Within HSE06 hybrid DFT, W on La's site in rhombohedral LaAlO3 (R-3c) (with the pure elements as reservoirs) (remark: a hybrid suits this metal reservoir poorly; not checked against measurements) is found to have an energy of defect formation with the Fermi level at the gap centre of 8.00 eV, a ground-state defect charge for EF − EV = Eg/2 of 1 e, a formation energy at the VBM for charge state +3 of 0.19 eV, a formation energy at the VBM for charge state +1 of 5.25 eV, a formation energy at the VBM for charge state 0 of 9.16 eV and a formation energy at the VBM for charge state -1 of 14.05 eV.
AlN (hexagonal, P63mc) with 2.78% P occupancy on the N site (1.3×10²¹ cm⁻³) (periodically repeated neutral dopants, lattice constants fixed at the undoped r2SCAN values, no SOC) was studied in HSE06 on r2SCAN geometries (remark: not checked against measurements), where its conduction band velocity normalized to the undoped band's at the level one electron per dopant would reach (corrected for the dopant array's band folding) equals 0.98, its spectral weight retained by the unfolded CB at the energy that one electron per dopant would fill it to equals 84 %, its site-projected CB weight on P (at the filling level for 1 electron/dopant) equals 2.0 % and its percentage contribution of the replaced atom to the undoped conduction band, at the level it would fill to if each dopant gave one electron equals 0.9 %.